1. amorphous InGaZnO4 (cooled at 3 K/ps), In atom (bonded to 6 O; 2.91 Å from the defect) at interstitial H (charge -1; as a hydroxyl; nearest metals Ga at 2.4 Å, In at 2.7 Å, Ga at 2.7 Å, In at 2.9 Å and Ga at 3.2 Å): r2SCAN meta-GGA (remark: such values missed their lab check, which had only other elements; a learned potential made the glass; it may ionize in a larger cell; metals trap two of the electrons, and in HSE06 such forms are almost never as stable as charge +1) QCC C_Q for In-115 163 MHz, EFG asymmetry parameter η 0.22